Calculated properties

[DFT-HSE06] Zn6AgPd2 (P-62m, No. 189), (10-10) face, film thickness 19.2 Å: density of states within about 0.2 eV of the Fermi level = 0.248 states/eV per atom
[r2SCAN+SOC] Sn4BiTe5 (I4/m): density of states within about 0.2 eV of the Fermi level = 0.264 states/eV per atom
[rMS-RPBEl] RuLa5Se4 (I4/m, No. 87), (100) face, film thickness 9.5 Å: density of states within about 0.2 eV of the Fermi level = 0.652 states/eV per atom
[DFT-r2SCAN] MgSc2Au4In, (11-20) film, about 12 Å thick ({110} on the underlying cubic axes): density of states within about 0.2 eV of the Fermi level = 0.507 states/eV per atom
[HISS] Cu2AlTeSe2 (Cmc21), (110) surface, 11.9 Å film: density of states within about 0.2 eV of the Fermi level = 0.403 states/eV per atom
[DFT-HSE06] Ni2CoRu (R-3m, No. 166), (10-10) face, film thickness 4.4 Å: density of states within about 0.2 eV of the Fermi level = 0.383 states/eV per atom, spin polarisation near the Fermi level = -17.74 %, largest spin moment on one atom = 2.212 μB
[TASK] W2Ti (I4/mmm, No. 139), (110) face, film thickness 11.1 Å: density of states within about 0.2 eV of the Fermi level = 0.825 states/eV per atom
[DFT-HSE06] BiIn5Mg2 (Pbam, No. 55), (100) face, film thickness 16.9 Å: density of states within about 0.2 eV of the Fermi level = 0.360 states/eV per atom